Simulation summary

tetragonal MnFe₂AuN [P4/mmm] by r²SCAN => volume-normalised absorption cross-section of a small spherical particle in water over 400–700 nm 14 μm²/μm³, volume-normalised absorption cross-section of a small spherical particle in water over 700–1350 nm 5.8 μm²/μm³
orthorhombic NbNi₂Ir [Pmmn] by r²SCAN => volume-normalised absorption cross-section of a small spherical particle in water over 400–700 nm 7.9 μm²/μm³, volume-normalised absorption cross-section of a small spherical particle in water over 700–1350 nm 2.8 μm²/μm³
tetragonal Hf₂Rh₄Pd₂B [I4/mmm] by r²SCAN => volume-normalised absorption cross-section of a small spherical particle in water over 400–700 nm 8.7 μm²/μm³, volume-normalised absorption cross-section of a small spherical particle in water over 700–1350 nm 3.0 μm²/μm³
tetragonal TiV₄Ru₅ [P4/mmm] by r²SCAN => volume-normalised absorption cross-section of a small spherical particle in water over 400–700 nm 6.8 μm²/μm³, volume-normalised absorption cross-section of a small spherical particle in water over 700–1350 nm 4.2 μm²/μm³
CaPt2Al [P63/mmc] by r²SCAN => volume-normalised absorption cross-section of a small spherical particle in water over 400–700 nm 23 μm²/μm³, volume-normalised absorption cross-section of a small spherical particle in water over 700–1350 nm 7.9 μm²/μm³
trigonal CaLaN [P3m1] by r²SCAN+rVV10 => volume-normalised absorption cross-section of a small spherical particle in water over 400–700 nm 21 μm²/μm³, volume-normalised absorption cross-section of a small spherical particle in water over 700–1350 nm 12 μm²/μm³
MgZr3Rh4 [R-3m] by r²SCAN => volume-normalised absorption cross-section of a small spherical particle in water over 400–700 nm 13 μm²/μm³, volume-normalised absorption cross-section of a small spherical particle in water over 700–1350 nm 8.2 μm²/μm³
hexagonal LaPt₄B [P6/mmm] by r²SCAN => volume-normalised absorption cross-section of a small spherical particle in water over 400–700 nm 14 μm²/μm³, volume-normalised absorption cross-section of a small spherical particle in water over 700–1350 nm 4.1 μm²/μm³